Simulation summary

r2SCAN+rVV10 gives the reaction P-O + H2O → P-OH + H-O of one molecule with one P-O bond in borophosphosilicate glass with three B and two P to 14 Si (modelled as Si28B6P4O75) (at one 1.58 Å bond picked for a low transition state, with the attacked P bonded to 4 O, and the leaving O to 1 P and 1 Si at an angle of 131° to the bond, in the product) (remark: the glass is a bond-switching model) a distance from the attacked P to the leaving O of 3.13 Å, a distance from the attacked P to the molecule's O of 1.57 Å, a distance from the molecule's O to the transferred H of 4.00 Å and a distance from the leaving O to the transferred H of 0.98 Å.